DFT results

SnGe7Si4 (space group Cm), -2.25% biaxial strain parallel to (010)
functional: PBE
energy relative to the unstrained cell: 12.09 meV/atom
mean in-plane stress, positive in tension: -3.713 GPa

Pb2NbTiO6 (space group P4/mmm), +2% [110] uniaxial strain
functional: r2SCAN
density of states within about 0.2 eV of the Fermi level: 0.239 states/eV per atom
spin polarisation near the Fermi level: 25.17 %
largest spin moment on one atom: 0.400 μB

KBiTe2 (space group R-3m), +1.6% biaxial strain parallel to (0001)
functional: PBE
lattice constant a: 4.670 Å
lattice constant c: 24.61 Å
density: 5.394 g/cm³
mean distance to the nearest neighbour: 3.300 Å
shortest distance from Bi to its first shell of neighbours: 3.203 Å
longest distance from Bi to its first shell of neighbours: 3.203 Å

YGa3N4 (space group P3m1)
functional: PET-OMat-S (machine-learned potential)
remark: without LO-TO splitting
highest zone-center phonon frequency: 690 cm-1

YGa3 (space group Pm-3m), keeping the YAl3 lattice
functional: r2SCAN
mean distance to the nearest neighbour: 3.000 Å
mean distance from the Ga site to its 12 nearest neighbours: 3.000 Å

GeSb2Se2Te2, two-dimensional (2D) nanosheet, +0.75% uniaxial strain along the shortest lattice vector
functional: LDA
remark: doubtful
electron affinity: 5.8 eV

HfNbCrN3 (space group P3m1), +2% [0001] uniaxial strain
functional: r2SCAN
density of states within about 0.2 eV of the Fermi level: 0.280 states/eV per atom
spin polarisation near the Fermi level: -9.40 %
largest spin moment on one atom: 2.573 μB

Co3NiSi8 (space group C2/m), +1% biaxial strain in the (001) plane, other dimensions held
functional: SevenNet-0 (machine-learned potential)
energy relative to the unstrained cell: 2.566 meV/atom
mean in-plane stress, positive in tension: 3.089 GPa

W5Te8 (space group P-3m1)
functional: PET-OMat-S (machine-learned potential)
formation energy: 0.4 eV/atom

CoAl2O4 (space group Fd-3m)
functional: rSCAN
net magnetic moment: 0.0 μB/atom

GeVCSn (space group Pmm2)
functional: PBE
density of states within about 0.2 eV of the Fermi level: 0.661 states/eV per atom
mean Fermi velocity: 3.536 10⁵ m/s

BaHfGeCl (space group R3m)
functional: PET-MAD-S 1.6 (machine-learned potential)
elastic constant C11: 59.92 GPa
elastic constant C12: 45.58 GPa
elastic constant C13: 34.02 GPa
elastic constant C33: 75.10 GPa
elastic constant C44: -14.71 GPa

Ni4SiGe3 (space group Pm), under biaxial strain of +3% in the (010) plane, other dimensions fixed
functional: PBE
remark: doubtful
energy relative to the unstrained cell: 20.91 meV/atom

HfGe2SiO8 (space group Pmmm)
functional: PBEsol
lattice constant a: 2.914 Å
lattice constant b: 6.381 Å
lattice constant c: 6.389 Å
density: 6.707 g/cm³
mean distance to the nearest neighbour: 1.875 Å
shortest distance from O to its first shell of neighbours: 1.834 Å

PbBi (space group P-6m2)
functional: TPSS
density of states within about 0.2 eV of the Fermi level: 0.565 states/eV per atom
mean Fermi velocity: 11.25 10⁵ m/s

lead zirconate titanate 50/50 (Pb2ZrTiO6) (space group P4/mmm)
functional: LDA (VWN)
calculated band gap: 1.6 eV

Ga5ScN6 (space group R3)
functional: r2SCAN
remark: without LO-TO splitting
highest zone-center phonon frequency: 694 cm-1

SnZnTe2 (space group Cm)
functional: r2SCAN
density of states within about 0.2 eV of the Fermi level: 0.213 states/eV per atom
mean Fermi velocity: 7.663 10⁵ m/s

W4Se7Te (space group P3m1), -2.4% biaxial strain parallel to (0001)
functional: PBE+D3(BJ)
strain normal to the (0001) plane: 0.969 %

TaNbW2S8 (space group Pmm2), under biaxial strain of +4.5% in the (010) plane, other dimensions fixed
functional: PBE+D3(BJ)
mean distance to the nearest neighbour: 2.450 Å
shortest distance from Nb to its first shell of neighbours: 2.480 Å
longest distance from Nb to its first shell of neighbours: 2.514 Å

antifluorite dirubidium sulfide
functional: LDA
bulk modulus: 24 GPa

MgCdS2 (space group P3m1), +0.5% [1-100] uniaxial strain
functional: r2SCAN
volume: 24 Å³/atom

Hf3Zr2N5 (space group Immm)
functional: PBE
density: 11.02 g/cm³
mean distance to the nearest neighbour: 2.270 Å
lattice constant a: 3.223 Å
lattice constant b: 4.561 Å
lattice constant c: 16.16 Å
mean distance from the Zr site to its 6 nearest neighbours: 2.293 Å

Th2SbN2 (space group I4/mmm), -2% biaxial strain parallel to (001)
functional: r2SCAN
lowest optical phonon at the zone centre (negative if imaginary): 68.07 cm⁻¹

V6As5P (space group P-62m), at 6 GPa
functional: PBEsol
change in volume: -3.693 %

SiC7 (space group P-43m)
functional: PET-MAD-S 1.6 (machine-learned potential)
shear modulus (Hill average): 357.6 GPa
Young's modulus (Hill average): 806.6 GPa
elastic constant C11: 770.2 GPa
elastic constant C12: 156.8 GPa
elastic constant C44: 396.1 GPa
Poisson's ratio (Hill average): 0.128

InGaS2 (space group R3m)
functional: rVV10
hole mass (harmonic mean over directions): 0.262 m_e

CsLaCl4 (space group R-3m)
functional: r2SCAN
calculated band gap: 4.9 eV

nickel(II) metavanadate (NiV2O6) (space group C2/m)
functional: LDA
remark: doubtful
mean electron effective mass: 3.32 m_e

AlInB2Sb4 (space group P-4m2), -1% biaxial strain parallel to (110)
functional: r2SCAN
density of states within about 0.4 eV of the Fermi level: 0.090 states/eV per atom

PbGe3S2Se2 (space group Imm2)
functional: optB88-vdW
formation energy: -0.4 eV/atom

TlHg3O2 (space group Pmma)
functional: PBE
density: 8.298 g/cm³
mean distance to the nearest neighbour: 2.282 Å
lattice constant a: 8.076 Å
lattice constant b: 6.437 Å
lattice constant c: 6.453 Å
mean distance from the Tl site to its 2 nearest neighbours: 2.156 Å